GGA-PBE run on CdMn2O4 (No. 141) finished: maximum local magnetic moment = 3.11 μB, magnetization = 0.00 T, FM stabilisation energy against the most favourable competing order = -95 meV per magnetic atom
r²SCAN run on CuRhSe3Te (No. 7) finished: magnetic moment = 0.00 μB per atom
r2SCAN+rVV10 run on BaC2MnO6 (No. 176) finished: heat of formation = -2.12 eV atom⁻¹
HSEsol run on AlSi2Te6Tl (No. 1) finished: mean atomic volume = 32.6 A^3/atom